| Formula | Space group | Method | Result |
|---|---|---|---|
| orthorhombic Rb3RhO3 | Cmcm | r2SCAN shifted to the HSE06 gap | refractive index at long wavelengths 1.84; electronic permittivity 3.37; refractive index at 589 nm 1.89; birefringence at long wavelengths 0.171; birefringence at 589 nm 0.192; onset of direct absorption at 1 per μm 2.76 eV |
| trigonal SrMnCr2O8 | P-3m1 | r2SCAN+U shifted to the HSE06 gap | refractive index at long wavelengths 2.14; electronic permittivity 4.58; refractive index at 589 nm 2.31; birefringence at long wavelengths 0.060; birefringence at 589 nm 0.113; onset of direct absorption at 1 per μm 2.70 eV |
| monoclinic K2DyTmTe4 | P2/m | r2SCAN+rVV10 shifted to the HSE06 gap | refractive index at long wavelengths 2.50; electronic permittivity 6.23; refractive index at 589 nm 2.78; birefringence at long wavelengths 0.170; birefringence at 589 nm 0.304; onset of direct absorption at 1 per μm 2.93 eV |
| orthorhombic CsIn2Cl3 | Pmc21 | r2SCAN+rVV10 shifted to the HSE06 gap | refractive index at long wavelengths 2.16; electronic permittivity 4.66; refractive index at 589 nm 2.36; birefringence at long wavelengths 0.179; birefringence at 589 nm 0.297; onset of direct absorption at 1 per μm 2.91 eV |
| orthorhombic Er2UO6 | Immm | r2SCAN shifted to the HSE06 gap | refractive index at long wavelengths 2.28; electronic permittivity 5.18; refractive index at 589 nm 2.37; birefringence at long wavelengths 0.057; birefringence at 589 nm 0.062; Abbe number 17 |
| I-Cu2MoS4 | I-42m | r2SCAN+rVV10 shifted to the HSE06 gap | refractive index at long wavelengths 2.79; electronic permittivity 7.79; refractive index at 589 nm 3.27; birefringence at long wavelengths 0.311; birefringence at 589 nm 0.462; onset of direct absorption at 1 per μm 2.28 eV |
| Ra2PoF2 | I4/mmm | r2SCAN+rVV10 shifted to the HSE06 gap | refractive index at long wavelengths 2.19; electronic permittivity 4.78; refractive index at 589 nm 2.34; birefringence at long wavelengths 0.100; birefringence at 589 nm 0.170; onset of direct absorption at 1 per μm 2.65 eV |
| orthorhombic AgMgF3 | Pnma | r2SCAN shifted to the HSE06 gap | refractive index at long wavelengths 1.57; electronic permittivity 2.46; refractive index at 589 nm 1.58; birefringence at long wavelengths 0.002; birefringence at 589 nm 0.002; Abbe number 64 |
| orthorhombic Co2PaReO8 | Cmmm | r2SCAN+U shifted to the HSE06 gap | refractive index at long wavelengths 2.56; electronic permittivity 6.53; refractive index at 589 nm 2.93; birefringence at long wavelengths 0.317; birefringence at 589 nm 0.348; onset of direct absorption at 1 per μm 2.33 eV |
| monoclinic Ba6BiAs2P | P21/c | r2SCAN+rVV10 shifted to the HSE06 gap | refractive index at long wavelengths 2.81; electronic permittivity 7.87; refractive index at 589 nm 3.72; birefringence at long wavelengths 0.099; birefringence at 589 nm 0.143; onset of direct absorption at 1 per μm 1.49 eV |
| monoclinic C12H17PS3 | P21 | r2SCAN+rVV10 shifted to the HSE06 gap | refractive index at long wavelengths 1.80; electronic permittivity 3.24; refractive index at 589 nm 1.84; birefringence at long wavelengths 0.121; birefringence at 589 nm 0.136; Abbe number 31 |
| cubic Fr2NaMoF6 | Fm-3m | r2SCAN+U shifted to the HSE06 gap | refractive index at long wavelengths 1.63; electronic permittivity 2.65; refractive index at 589 nm 1.64; Abbe number 63; onset of direct absorption at 1 per μm 7.46 eV; calculated onset above band gap 2.93 eV |
| orthorhombic SrYCuSeS2 | Cmcm | r2SCAN shifted to the HSE06 gap | refractive index at long wavelengths 2.42; electronic permittivity 5.88; refractive index at 589 nm 2.58; birefringence at long wavelengths 0.085; birefringence at 589 nm 0.106; onset of direct absorption at 1 per μm 2.85 eV |
| Ca2ZnP2 | Cmc21 | r2SCAN shifted to the HSE06 gap | refractive index at long wavelengths 2.87; electronic permittivity 8.22; refractive index at 589 nm 3.33; birefringence at long wavelengths 0.019; birefringence at 589 nm 0.076; onset of direct absorption at 1 per μm 2.14 eV |
| orthorhombic K4Au2SbP | Amm2 | r2SCAN+rVV10 shifted to the HSE06 gap | refractive index at long wavelengths 2.66; electronic permittivity 7.05; refractive index at 589 nm 3.31; birefringence at long wavelengths 0.566; birefringence at 589 nm 1.010; onset of direct absorption at 1 per μm 1.94 eV |
| trigonal CoTiTeO6 | P-31c | r2SCAN+U shifted to the HSE06 gap | refractive index at long wavelengths 2.14; electronic permittivity 4.57; refractive index at 589 nm 2.21; birefringence at long wavelengths 0.161; birefringence at 589 nm 0.180; Abbe number 19 |